Crystal, Space group, System, Theory, Remark, Result, expt.
Sc4PtAu2Zn, R-3m, "(11-20) surface, 11.7 Å film", HSE06, doubtful: it includes the strain energy of another functional's geometry, surface formation energy 1.27 J/m², -
HfPd3Te7Se, "P3m1, no. 156", "Pb dopant on a Pd site (site 3 of 3), 1 in 9", rVV10, -, substitution energy 0.83 eV, -
ScSbSeTe2, -, "Br dopant on a Se site in a sheet, 1 in 4", r2SCAN, -, "a-axis length 4.060 Å; b-axis length 7.519 Å; vertical height h between the lowest and highest atoms 7.062 Å; doped-site bond distance d_avg, averaged over the 3 nearest neighbours 2.800 Å; areal strain based on area per atom 0.836 %", -
Zn2SnSe4, "P-42m, no. 111", "neutral Zn monovacancy, 28-atom cell, from the pure elements", HSE06, doubtful: it includes the strain energy of another functional's geometry, E_form 3.34 eV, -
CoAg, "P-3m1, no. 164", -, MACE-MPA-0 (machine-learned potential), -, bulk modulus B_0 123 GPa, -
(111)-oriented cubic rubidium hexaiodopalladate surface, -, 6.4 Å film, rev-vdW-DF2, -, surface formation energy 0.15 J/m², -
(11-20)-oriented BaPt3 surface, "R-3m, no. 166", 6.8 Å film, r2SCAN, -, surface formation energy 1.36 J/m², -
(010)-oriented SnSi6C surface, "Cm, no. 8", 3.6 Å film, HSEsol, -, calculated minimum direct band gap 1.118 eV, -
L12 PdCu3, "Pm-3m, no. 221", "Zr dopant on a Pd site, 1 in 8", PBEsol, -, substitution energy 0.46 eV, -
RbLi2AcBiSb, "C2/m, no. 12", -, SevenNet-l3i5 (machine-learned potential), -, VRH shear modulus G 8.44 GPa; VRH-averaged elastic modulus E 21.65 GPa; highest Γ-point phonon frequency of the simulation cell 300.8 1/cm; ΔE_mix vs. P-3m1 RbLi2AcBi2 and P-3m1 RbLi2AcSb2 3.013 meV atom⁻¹; Poisson's ratio (Voigt–Reuss–Hill average) 0.282; v_L (polycrystal) 2.283 km/s, -
Bi4Ta2O11, "P-1, no. 2", -, M05, -, calculated largest gap near E_F 5.048 eV; calculated occupied-unoccupied gap 5.048 eV, -
(100)-oriented Ni7Zn3 surface, "C2/m, no. 12", 12.4 Å film, HSE06, -, calculated E_gap 0.00 eV, -
(10-10)-oriented Ti2Cu3Al surface, "P63/mmc, no. 194", 4.3 Å film, r2SCAN+D3(BJ), doubtful: it includes the strain energy of another functional's geometry, surface formation energy 2.34 J/m², -
GaAl4PAs4, Imm2, "(100) surface, 8.0 Å film", TASK, -, E_vac − E_CBM 3.66 eV, -
C3N2H4I, "C2/m, no. 12", "freestanding sheet, 2 layers", MS1, -, IP 5.68 eV, -
AgPbAsS3, P21/c, "(001) surface, 3.6 Å film", TASK, -, E_vac − E_CBM 2.80 eV, -
(110)-oriented L21 ZrCo2Al surface, -, 10.6 Å film, HSE12s, -, calculated E_gap 0.00 eV, -
(100)-oriented LaHf2Ir2 surface, "I4/mmm, no. 139", 6.7 Å film, r2SCAN, -, DOS within ~0.2 eV of E_F 0.966 states/eV per atom, -
Sr2Ag3Zn4Sn, "P-4m2, no. 115", -, r2SCAN, -, DOS within ~0.4 eV of E_F 0.432 states/eV per atom, -
Ti4Al, "C2/c, no. 15", "Sn dopant on an Al site, 1 in 6", mBEEF, "doubtful: the average over energy may be far from the value at the Fermi level itself, and can even change the other way", DOS within ~0.4 eV of E_F 1.210 states/eV per atom, -
Mg2ZrRh, "I4/mmm, no. 139", -, r2SCAN, -, formation energy -0.38 eV atom⁻¹, -
ScZrPtPd, -, "(110) slab, about 9 Å thick, with Cu for the outermost Pd", N12, -, DOS within ~0.2 eV of E_F 0.947 states/eV per atom, -
WTiSiC3, "P3m1, no. 156", -, r2SCAN, -, DOS within ~0.2 eV of E_F 0.352 states/eV per atom, -
beta-arsenic telluride, -, "Cd dopant on an As site, 1 in 14", rev-vdW-DF2, -, calculated largest gap near E_F 0.305 eV; calculated occupied-unoccupied gap 0.000 eV, "undoped As2Te3 (monoclinic, C2/m): band gap 1.0 eV (0 K)"
AgAuCu4Ga2Te8, "Imm2, no. 44", -, HISS, -, DOS within ~0.4 eV of E_F 0.347 states/eV per atom; ΔE_mix vs. Amm2 AuCu2GaTe4 and Amm2 AgCu2GaTe4 -0.754 meV atom⁻¹, -
CaGa2As2, "P63/mmc, no. 194", "In dopant on a Ga site, 1 in 28", HSE06, -, substitution energy 0.20 eV, -
vesignieite (BaH2Cu3V2O10), "C2/m, no. 12", "neutral vanadium antisite on the Cu site (2-fold site), 36-atom cell", HSE06, not the ground state; doubtful, calculated largest gap near E_F 1.919 eV, -
YGa3Al2, P-3m1, "neutral Ga vacancy (14-fold site), 36-atom cell, from the pure elements", r2SCAN, doubtful, E_form 0.76 eV, -
(10-11)-oriented Ni2CuSn4 surface, "R-3m, no. 166", 7.1 Å film, PET-MAD-S 1.6 (machine-learned potential), -, surface formation energy 0.92 J/m², -
BiSbSSe2, "Pm, no. 6", -, rVV10, -, atomic volume 28.1 Å³/atom, -
Rh, Fm-3m, "Sn substituting for Rh, 1 in 27", AM05, -, DOS within ~0.4 eV of E_F 1.442 states/eV per atom, -
RbMo3Se3, P63/m, "(0001) surface, 4.5 Å film", PBEsol, -, E_vac − E_CBM 4.16 eV, -